Computed values

crystal  space group  case  functional  ionization potential (IP) [eV]
chromic iodide (CrI3)  -  two-dimensional structure  HISS  6.76
ordered Sn0.2Ge0.4Si0.4(001)  #12  11.0 Å film, hydrogen-capped  HSE03  4.75